Task: estimate the r²SCAN+rVV10 result for BaCu3Te3 (P63/m).
Answer: Ba 5d contribution to N(EF) in states per eV per Ba atom 0.14, Cu 3d contribution to N(EF) in states per eV per Cu atom 0.34, Te 5s contribution to N(EF) in states per eV per Te atom 0.010 and Te 5p contribution to N(EF) in states per eV per Te atom 0.74

Task: estimate the DFT (r2SCAN) result for Pt3ZnSi5 (C2/c).
Answer: Pt 5d contribution to N(EF) in states per eV per Pt atom 0.11, Zn 3d contribution to N(EF) in states per eV per Zn atom 0.009 and Si 3p contribution to N(EF) in states per eV per Si atom 0.20

Task: estimate the DFT (r2SCAN) result for La3Rh4Pb13 (Pm-3n).
Answer: La 5d contribution to N(EF) in states per eV per La atom 0.36, La 4f contribution to N(EF) in states per eV per La atom 0.087, Rh 4d contribution to N(EF) in states per eV per Rh atom 0.36, Pb 6s contribution to N(EF) in states per eV per Pb atom 0.060 and Pb 6p contribution to N(EF) in states per eV per Pb atom 0.27

Task: estimate the DFT (r2SCAN) result for DyS (#225).
Answer: Dy 5d contribution to N(EF) in states per eV per Dy atom 0.69 and S 3p contribution to N(EF) in states per eV per S atom 0.077

Q: What does r²SCAN+U give for BaLaCr2O8 (C2)?
A: The Ba 5d contribution to N(EF) in states per eV per Ba atom is 0.057, the La 5d contribution to N(EF) in states per eV per La atom is 0.22, the La 4f contribution to N(EF) in states per eV per La atom is 0.063, the Cr 3d contribution to N(EF) in states per eV per Cr atom is 1.52 and the O 2p contribution to N(EF) in states per eV per O atom is 0.31.

Task: estimate the DFT (r2SCAN) result for Ca2Mg3Zn4 (#64).
Answer: Ca 3d contribution to N(EF) in states per eV per Ca atom 0.61 and Zn 3d contribution to N(EF) in states per eV per Zn atom 0.005

Q: What does DFT (r2SCAN) give for VMnRu (#107)?
A: The V 3d contribution to N(EF) in states per eV per V atom is 0.93, the Mn 3d contribution to N(EF) in states per eV per Mn atom is 0.51 and the Ru 4d contribution to N(EF) in states per eV per Ru atom is 0.92.

Q: What does DFT (r2SCAN) give for AgIn8Bi2 (#12)?
A: The Ag 4d contribution to N(EF) in states per eV per Ag atom is 0.044, the In 5s contribution to N(EF) in states per eV per In atom is 0.12, the In 5p contribution to N(EF) in states per eV per In atom is 0.32, the Bi 6s contribution to N(EF) in states per eV per Bi atom is 0.046 and the Bi 6p contribution to N(EF) in states per eV per Bi atom is 0.41.

Task: estimate the DFT (r2SCAN) result for Ir2Ta9S6 (#189).
Answer: Ir 5d contribution to N(EF) in states per eV per Ir atom 0.48, Ta 5d contribution to N(EF) in states per eV per Ta atom 0.46 and S 3p contribution to N(EF) in states per eV per S atom 0.054

Q: What does DFT (r2SCAN) give for LaUS3 (#62)?
A: The La 5d contribution to N(EF) in states per eV per La atom is 0.14, the La 4f contribution to N(EF) in states per eV per La atom is 0.033, the U 6d contribution to N(EF) in states per eV per U atom is 0.084, the U 5f contribution to N(EF) in states per eV per U atom is 0.45 and the S 3p contribution to N(EF) in states per eV per S atom is 0.021.

Task: estimate the DFT (r2SCAN) result for CaAuZnAl2 (#107).
Answer: Ca 3d contribution to N(EF) in states per eV per Ca atom 0.40, Au 5d contribution to N(EF) in states per eV per Au atom 0.083, Zn 3d contribution to N(EF) in states per eV per Zn atom 0.012 and Al 3p contribution to N(EF) in states per eV per Al atom 0.43

Q: What does r²SCAN+rVV10 give for Fe2VSe4 (Cm)?
A: The Fe 3d contribution to N(EF) in states per eV per Fe atom is 0.90, the V 3d contribution to N(EF) in states per eV per V atom is 0.57 and the Se 4p contribution to N(EF) in states per eV per Se atom is 0.21.

Task: estimate the DFT (r2SCAN) result for Y2HfInN (P4/mmm).
Answer: Y 4d contribution to N(EF) in states per eV per Y atom 0.64, Hf 5d contribution to N(EF) in states per eV per Hf atom 1.08, In 5s contribution to N(EF) in states per eV per In atom 0.009, In 5p contribution to N(EF) in states per eV per In atom 0.063 and N 2p contribution to N(EF) in states per eV per N atom 0.062

Q: What does DFT (r2SCAN) give for Y2Rh4Ga5 (#69)?
A: The Y 4d contribution to N(EF) in states per eV per Y atom is 0.74, the Rh 4d contribution to N(EF) in states per eV per Rh atom is 0.47, the Ga 4s contribution to N(EF) in states per eV per Ga atom is 0.021 and the Ga 4p contribution to N(EF) in states per eV per Ga atom is 0.44.

Task: estimate the DFT (r2SCAN) result for MnPaO5 (#15).
Answer: Mn 3d contribution to N(EF) in states per eV per Mn atom 0.66, Pa 6d contribution to N(EF) in states per eV per Pa atom 0.018, Pa 5f contribution to N(EF) in states per eV per Pa atom 0.11 and O 2p contribution to N(EF) in states per eV per O atom 0.56

Task: estimate the DFT (r2SCAN) result for SrCu2Sb2 (#129).
Answer: Sr 4d contribution to N(EF) in states per eV per Sr atom 0.18, Cu 3d contribution to N(EF) in states per eV per Cu atom 0.14, Sb 5s contribution to N(EF) in states per eV per Sb atom 0.033 and Sb 5p contribution to N(EF) in states per eV per Sb atom 0.44